r2SCAN meta-GGA predicts that the L12 Cu₃Al(111) surface (No. 221) has a work function of 4.86 eV.

r2SCAN meta-GGA gives the LaZn₂Al₂(112) surface (No. 139) a work function of 3.67 eV.

r2SCAN meta-GGA gives the (20-21) surface of Y2PdSi3 (P6/mmm) a work function of 3.83 eV.

r2SCAN meta-GGA predicts that the L12 LaTl₃(111) surface (No. 221) has a work function of 3.50 eV.

r2SCAN meta-GGA gives the (110) surface of Zr3Zn (Pm-3m) a work function of 3.75 eV.

r2SCAN meta-GGA gives the L10 TaIr(112) surface a work function of 3.93 eV.

r2SCAN meta-GGA gives the C14 Laves phase ThTc₂(10-10) surface a work function of 2.91 eV.

r2SCAN meta-GGA predicts that the (221) surface of YPb3 (Pm-3m) has a work function of 3.71 eV.

r2SCAN meta-GGA predicts that the (310) surface of YHf4C5 (I4/m) has a work function of 4.19 eV.

r2SCAN meta-GGA predicts that the ZrPd₂Cd(111) surface (No. 225) has a work function of 4.37 eV.

r2SCAN meta-GGA gives the ScTiCo₂(110) surface (No. 225) a work function of 4.10 eV.

r2SCAN meta-GGA predicts that the MgAl₂Ge₂(0001) surface (No. 164) has a work function of 4.03 eV.